Calculations on a surface Al atom (bonded to 3 O, and to C and Co of the adsorbate; 0.5 Å above the adsorbate-free surface's top heavy atom) beside intact adsorbed dicobalt hexacarbonyl tert-butylacetylene on pristine α-Al2O3(0001) (at a coverage of 0.73/nm²) with PBEsol ΔSCF on r2SCAN+rVV10 geometries (remark: its lab check passed, but had no case like this; a bond of the surface opens) yield an aluminum 2p3/2 core-electron binding energy shift (ΔCEBE) from the same level in the substrate of 0.60 eV.